Simulation summary

ScGaAl₂N₄ (Pmm2, No. 25) by WC -> calculated largest spacing between adjacent energy levels near the Fermi level 1.521 eV, calculated occupied-unoccupied gap 1.521 eV
NbS2 (R-3m), sheet, 2 layers by PBE+D3(BJ) -> cleavage energy Ecl 0.54 J m-2
Pb3S2Se (P-3m1), (10-10) surface, 11.0 Å film by HSE03 -> IP 5.08 eV
Al₄BAs₅ (Cm, No. 8), neutral missing As atom (site 2 of 5), periodic cell with 30 atoms by r2SCAN meta-GGA -> average outward displacement of the defect's nearest neighbors 0.406 angstrom, greatest distance moved by any host atom 0.637 angstrom
LaAgO₂(112̄0) (P6₃/mmc, No. 194), 7.7 Å thick film by r2SCAN meta-GGA -> IP 4.44 eV
GeSiO4 (P-421m), (100) surface, 4.3 Å film by HSE06@PBE -> IP 10.02 eV
TiSiN2O (Cm) by DFT (PBEsol) -> me* 1.80 mₑ
CdTaVO₆(010) (Cm, No. 8), 3.7 Å thick film by DFT (PBE) -> conduction band minimum below the vacuum level 4.84 eV
ordered Sn₀.₂₅Si₀.₂₅Ge₀.₅(112̄0) (P3m1, No. 156), H-terminated 4.2 Å slab by DFT (PBE) -> centre-to-centre vertical distance between the film's highest and lowest atoms other than hydrogen 2.173 angstrom, minimum interatomic distance excluding H atoms 2.407 angstrom
SnPbGe2Se4 (Pm) by DFT-LDA -> VRH shear modulus G 22.48 GPa, isotropic Young's modulus in the Voigt–Reuss–Hill (VRH) scheme 56.77 GPa, ω_max(Γ) of the simulation cell 214.5 1/cm, Voigt-Reuss-Hill Poisson ratio ν_VRH 0.263
Ta₂O₅ (tantalum pentoxide) (Pmmn, No. 59), (010)-oriented surface, 19.7 Å thick film by LAK -> conduction band minimum below the vacuum level 4.33 eV; vs experiment: Ta2O5 (phase not stated): electron affinity = 3.3 eV
GeSc2Se2Te2 (Imm2) by PW91 (remark: doubtful: it includes the strain energy of another functional's geometry) -> heat of formation -0.97 eV atom⁻¹
Sn4S4Te3Se (P3m1) by DFT (PBEsol) -> calculated energy band gap 0.00 eV
TaMoSe₄ (P6̄m2, No. 187), neutral missing Se atom (next to 3 Mo), relative to the pure elements, supercell of 24 atoms by rev-vdW-DF2 -> E_f 3.29 eV
ordered InSb₀.₂₅As₀.₇₅ (P4̄3m, No. 215) by optB88-vdW -> K0 46 GPa
TeSe (C2, No. 5) by r2SCAN+D3(BJ) -> heat of formation -0.02 eV atom⁻¹